HSE gives a (1 0 0)-oriented surface of ZrVSe$_4$ [P2$_1$, No. 4] (11.1-Å-thick slab) (remark: doubtful: the cells may differ in a second way, such as a distortion that only some of them made, so their differences needn't come from the stated change) a density of states within about 0.2 eV of the Fermi level of 0.206 states/eV per atom, a spin polarisation near the Fermi level of 32.39 % and a largest spin moment on one atom of 1.597 μB.

GGA-PBEsol gives a (0001)-oriented surface of hcp hafnium (15.0-Å-thick slab) a density of states within about 0.2 eV of the Fermi level of 1.074 states/eV per atom.